Calculated properties

| Compound | System | Method | Remark | Result |
|---|---|---|---|---|
| aqueous conversion of [Ce(C6H5O2)(H2O)7]²⁺ (capped square antiprismatic, doublet, ligand bound by 1 phenolic O and 1 phenolic OH, protonated at coordinated phenolic O) to [Ce(C6H5O2)(H2O)8]²⁺ (tricapped trigonal prismatic, doublet, ligand bound by 1 phenolic O, protonated at phenolic O) | balanced by liquid water; ligand, in any protonation state: catecholate | PBE0-D3(BJ)/SMD//B3LYP-D4 with no outer waters | not checked against measurements | ΔG°(25 °C) 9.8 kJ mol⁻¹ |
| [Si(C7H4O3)(OH)3]− in water | trigonal bipyramidal, singlet, ligand bound by 1 carboxyl O and 1 phenolic O; ligand, in any protonation state: salicylate | ωB97M-V/SMD//B3LYP-D4 with no outer waters | - | IAO partial charge of Si 1.88 e; intrinsic atomic orbital charge on the salicylate ligand -1.25 e; average IAO charge per hydroxide ligand -0.54 e; charge of the most positive hydrogen atom in the intrinsic atomic orbital basis 0.403 e |